Computed values

InBi in I4/m was studied in HISS, where its calculated E$_g$ equals 0.00 eV.
CaSb$_2$SnO$_6$ in #146 was studied in DFT (r2SCAN) (remark: doubtful), where its calculated E$_g$ equals 3.78 eV.